Computed values

GaAs, pair made of a N dopant on an As site and an As-on-Ga antisite defect (NAs–AsGa), charge state 0, C_3v symmetry by HSE06 at r2SCAN's lattice => average distance between the defect N and its 3 neighbouring Ga atoms in a supercell of 64 lattice sites sampled at a single k-point 1.918 Å